Simulation summary

At the r²SCAN ΔSCF level, a Hf atom (bonded to 5 O at 2.00 to 2.29 Å and 1 N at 2.12 Å; bonded to the added N; 3.5 Å into the amorphous HfO2 from the electrode's outer plane) at interstitial N (1.6 Å into the amorphous HfO2 from the electrode's outer plane) in a stack of TaN(001)–amorphous HfO2–TaN(001) junction with O added at an areal density of 4.8 nm⁻² (remark: atoms' shifts narrowly missed their lab check; one small model of the interface; the stack has a lower, rebuilt form; includes a wider rearrangement of the stack; the oxide's binding energies are probably too high) shows a Hf 4f binding energy relative to gas-phase HfF4 (solid referenced to the Fermi level, gas to the vacuum level) of -8.39 eV.
At the r²SCAN ΔSCF level, a Hf atom (bonded to 6 O at 2.05 to 2.43 Å and 1 N at 2.09 Å; bonded to the added N; 2.8 Å into the orthorhombic Hf0.5Zr0.5O2 from the electrode's outer plane that the polarization points towards) at N on O's site (1.5 Å outside the electrode's outer plane that the polarization points towards) in a stack of orthorhombic Hf0.5Zr0.5O2 slab between the (111) surfaces of two TiN electrodes, with a further 5.6 O atoms per square nanometre (remark: atoms' shifts narrowly missed their lab check; one small model of the interface; the oxide has a head-to-head domain wall; a final state screened by an electron from the metal, up to 1 eV under the poorly screened one; the oxide's binding energies are probably too high) shows a Hf 4f binding energy relative to gas-phase HfF4 (solid referenced to the Fermi level, gas to the vacuum level) of -8.56 eV.